[RPBE] Ti at the Σ3 (110) twist grain boundary in bcc Mo, 1.19 solute atoms per nm² (remark: the same calculation in r2SCAN missed its lab check; the solute's site lies off the boundary plane): strongest-binding-site segregation energy, relative to the most stable site in bulk Mo (negative if bound) = 0.12 eV
[DD-PBE0 on HSE06 geometries] IGZO (InGaZnO₄) (space group P2/m, no. 10), Hf–vacancy defect pair (Hf_In–V_In), Ga and Zn ordered in rows, charge -1, spin 1/2, on the In site with 6 O at a mean 2.19 Å and the In site with 6 O at a mean 2.19 Å, about C1 symmetry, nucleus: Zn with 5 O at 1.97 to 2.20 Å, 2.02 Å from the atom with the most spin: zinc-67 nuclear quadrupole coupling constant (NQCC) = -7.82 MHz, net unpaired spin inside the atomic Voronoi polyhedron = 0.007 electrons
[DFT (r2SCAN)] V_O–H complex near the a-Al₂O₃/a-InGaZnO₄ interface, a-Al₂O₃ side of interface 1, d = 5.1 Å (remark: one site in one model; one charge is only metastable; the passivant doesn't stay bonded at the defect; the same calculation in HSE06 missed its lab check): ε(+3/+1) − E_VBM, a-InGaZnO₄ = 1.84 eV
[scalar-relativistic r²SCAN] isolated Sr⁰–Pb⁰ atom pair, lowest state found, referenced to the free atoms (remark: not checked against measurements; lacks spin-orbit coupling, which matters here): energy relative to the separated atoms at R = 1.8 Å = 14.17 eV, energy relative to the separated atoms at R = 2 Å = 6.836 eV, energy relative to the separated atoms at R = 2.2 Å = 3.029 eV, energy relative to the separated atoms at R = 2.4 Å = 0.943 eV, energy relative to the separated atoms at R = 2.6 Å = -0.474 eV, energy relative to the separated atoms at R = 2.8 Å = -1.193 eV
[ωB97M(2)//PBE0-D3(BJ)] gas-phase reaction Al(NEt2)3 + H2S → Al(NEt2)2(SH) + HNEt2 (remark: not checked against measurements; the reactants first form a complex; the barrier from the reactants' complex may be much higher): apparent enthalpy barrier of the single step at 298 K, relative to infinitely separated reactants = -10.2 kJ/mol
[HSE06 ΔSCF on r²SCAN+rVV10 geometries] gaseous trihydrido(trimethylamine)aluminium (AlH3(NMe3)), C atom (bonded to 3 H and N; one of 3 alike), molecule in isolation (remark: its lab check passed, but lacked some of these elements): vacuum-referenced C 1s core-level binding energy calibrated against one experimental peak = 292.15 eV, C 1s binding energy shift relative to C bonded to 4 H in gas-phase CH₄ = 1.31 eV
[HSE06-D3(BJ)//r²SCAN+rVV10] amorphous Si₃N₄ surface with 4.3 NH₂ nm⁻² and 4.3 NH nm⁻², reaction MoOF4 → MoOF3* + F* (opening one of the surface's Si-N bonds), simulation cell cross-section 1.16 nm² (remark: not checked against measurements; its edge-sharing tetrahedra may be unusually reactive; one patch of a glass that a learned potential made; the slab has a lower form): energy of the adsorbed products relative to the separated reactants = -1.70 eV
[r²SCAN ΔSCF on r²SCAN+rVV10 geometries] (OH + H)/Si(100)-(2×1) (one pair per dimer, all OH on one side of the row), C atom (in C3H6O2; bonded to 3 H and C) of reacted EtCOOH (inserted into a surface Si-Si bond), 0.85 nm⁻² coverage (remark: not checked against measurements; other products may be lower): core-level C 1s binding-energy shift (relative to C bonded to 3 H and C in gaseous EtCOOH) = -1.62 eV, initial-state part of the C 1s shift (relative to C bonded to 3 H and C in gaseous EtCOOH) = 0.01 eV, final-state (screening) part of the C 1s shift (relative to C bonded to 3 H and C in gaseous EtCOOH) = -1.63 eV
[r²SCAN-D4//ωB97X-D3(BJ)] gas-phase dissociative ionization e⁻ + InH2(SMe) → InH(SMe)⁺ + H + 2 e⁻ (remark: not checked against measurements): thermodynamic energy threshold E_thr at 0 K = 9.65 eV
[ωB97M-V//ωB97X-D3(BJ)] gas-phase dissociation InMe(SiH3)⁺ → In(SiH3) + CH3⁺ (remark: not checked against measurements): dissociation energy (T = 0 K) = 5.13 eV
[LAK + Landauer transport] F-decorated (101̄2)[12̄10] symmetric tilt grain boundary in hcp Ru, substitutional at Ru site, 2.92 solute atoms/nm² (remark: the same calculation in r2SCAN missed its lab check on pure metals' clean boundaries): excess specific resistance relative to the clean boundary = 0.143 fΩ m², areal resistance = 0.692 fΩ m², mean electron reflection probability = 54.7 %, Landauer–Büttiker conductance per unit area = 0.7902 ×10¹⁵ S/m²
[RPBE//r²SCAN+rVV10] Si0.5Ge0.5(100), with OH on each dimer's Si and H on its Ge, on alternate sides of the row, reaction O-H* + HfCl4 → O-HfCl3* + HCl (first ligand exchange), periodic surface cell, 1.22 nm² (remark: r2SCAN+rVV10 missed its lab check on barriers; one random arrangement of the alloy): activation barrier relative to the adsorbed state = 0.64 eV, ΔETS with reactants at infinite separation as reference = 0.68 eV, backward barrier from the adsorbed products = 0.59 eV, energetic span δE, max(Ej − Ei) with state j after state i, desorption included = 0.68 eV
[PBE0-D3(BJ)//ωB97X-D3(BJ)] gaseous AuMe, name: methylgold (remark: not checked against measurements): first vertical ionization energy = 9.40 eV, IE_ad = 9.33 eV, EA (vertical) = 0.54 eV, adiabatic electron affinity (AEA) = 0.62 eV, first VDE of the corresponding monoanion = 0.70 eV
[HSE06-D3(BJ)//r²SCAN+rVV10] clean (110)-oriented AlAs surface, reaction SiH4(g) → SiH3* + H* (dissociative adsorption; SiH3 goes to the As atom and H to the Al atom) at two bonded surface atoms (bare Al and bare As), slab area 1.36 nm² per cell (remark: its k-points omit Γ, so the gap may be too wide): calculated E_LUMO − E_HOMO of the thin slab before the step (surface states counted) = 2.20 eV, position of the slab's highest filled level on the vacuum scale prior to the reaction step = -6.00 eV, vacuum-referenced LUMO level of the slab prior to the reaction = -3.80 eV, calculated band gap of the thin slab with adsorbed products (surface states included) = 2.29 eV
[transition-state theory on r²SCAN+rVV10] non-crystalline Ta₂O₅ with 4.7 surface OH groups per square nanometer, reaction [C5H13O2Si]* + Ru(tmm)(CO)3 → [C5H13O2Si]Ru(tmm)(CO)2* + CO (Ru(tmm)(CO)3 = tricarbonyl(trimethylenemethane)ruthenium) at a full inhibitor layer of trimethoxy(propyl)silane (bound by Si(nPr)(OMe)3 + H* → SiC5H13O2* + CH4O; 1.6 per nm²), less one molecule per cell,, surface cell area 1.27 nm², p = 10 Pa (remark: not checked against measurements; an unconfirmed saddle; one patch of a glass that a learned potential made; the slab has a lower form; with estimated vibrations): log10 of the net rate per site in s⁻¹ at 150 °C, ignoring competing reactions = -17.1, log10 of the net rate per site in s⁻¹ at 250 °C, ignoring competing reactions = -14.0, log10 of the net rate per site in s⁻¹ at 350 °C, ignoring competing reactions = -11.8
[r²SCAN+rVV10] r-TiO₂ (rutile phase), (111) film strained to 50% of the lattice mismatch with RhO₂, space group C2/m, ideal rutile axes with a ≤ b (remark: this method missed its lab check; its symmetry isn't settled; r2SCAN+rVV10 missed a lab check of how strain shifts anatase's soft mode; undoped rutile TiO2 comes out much too soft): soft-mode frequency (E ∥ a) = 86 cm⁻¹, soft-mode frequency along the b axis = 86 cm⁻¹, frequency of the soft mode polarized along c = 76 cm⁻¹, fractional soft-mode contribution to ε_ion along a = 0.21, fraction of the b-axis ionic permittivity due to the soft mode = 0.21, relative contribution of the soft mode to the lattice dielectric constant along c = 0.45
[rev-vdW-DF2] one Mo atom replacing one Si atom 4.1 Å under the Si-terminated (101̄2) face of NbSi₂: Mo height above the topmost atoms of the clean surface = -3.93 Å, Mo displacement from the ideal lattice site = 0.25 Å, nearest-neighbor Mo–Si distance = 2.59 Å, nearest-neighbor Mo–Nb distance = 2.60 Å, AIM atomic charge q_Mo = 0.03 e, greatest distance moved by a host atom = 0.22 Å
[PBE0-D3(BJ)//ωB97X-D3(BJ)] the gas-phase dissociation AlH2(OSiMe3) → AlH2 + OSiMe3 (remark: not checked against measurements): energy required to break the bond at T = 0 K = 5.51 eV
[a collision-limit estimate on ωB97M-V//PBE0-D3(BJ) with Lindemann falloff] the gas-phase reaction WOI4 → WOI3 + I (remark: not checked against measurements; unsure, as CCSD(T) disagrees): log10 of the upper limit to the rate constant in s⁻¹ at 300 °C in 100 Pa of N₂ = 5.0
[ωB97M-V/SMD//B3LYP-D4] second transition state in the aqueous cleavage of the Ge-Ge bond of GeH2F-GeH3 (a cluster model of germanium) by F⁻, 3 further explicit waters, etchant at 1 mol/L, direct path with no adduct; at this point: H transfer: charge of the central Ge in Knizia's intrinsic atomic orbital scheme = 1.23 e, IAO charge on the leaving Ge = -0.24 e
[ωB97M-V//PBE0-D3(BJ)] the gas-phase reaction HfCl4(NHMe2) → HfCl4 + HNMe2 (remark: not checked against measurements): bond dissociation enthalpy at 298 K = 109.9 kJ/mol, G(products) − G(reactants) at 298 K and 1 bar = 62 kJ/mol, G(products) − G(reactants) at 500 K and 1 bar = 28 kJ/mol, G(products) − G(reactants) at 700 K and 1 bar = -4 kJ/mol
[hybrid DFT (HSE06)] 4H-silicon carbide, Ni replacing Si (Ni_Si), 4H polytype, charge 0, spin 1, on the hexagonal site of Si, about Cs symmetry, nucleus: Ni with 4 C at 1.95 to 1.97 Å, part of the defect and with the most spin (remark: not checked against measurements): nuclear quadrupole coupling constant e²qQ/h of ⁶¹Ni = 35.0 MHz, quadrupole asymmetry parameter = 0.40
[transition-state theory on rev-vdW-DF2//r²SCAN+rVV10] bare Cu(111) surface, reaction Zr(NMe2)4 → C8H23N4Zr* + H* (by C-H scission; Zr(NMe2)4 = tetrakis(dimethylamido)zirconium) at a full inhibitor layer of acetic acid (bound by AcOH → C2H3O2* + ½ H2; 6.7 per nm²), less one molecule per cell,, surface cell area 1.48 nm², p = 10 Pa (remark: not checked against measurements; an unconfirmed saddle; the inhibitors move aside, over an unknown barrier; with estimated vibrations): Arrhenius activation energy at 250 °C, relative to the adsorbed state = 0.32 eV, decadic logarithm of the rate coefficient in s⁻¹ for reaction out of the adsorbed state at 250 °C = 7.6, base-10 logarithm of the reverse rate coefficient in s⁻¹ at 250 °C = 6.6, log10 of the fraction of impinging molecules that react at 250 °C = -6.5
[DFT (r2SCAN)] half-Heusler MgAuSn (space group F4̄3m, no. 216) (remark: not checked against measurements): squared Drude plasma energy = 46.1 eV²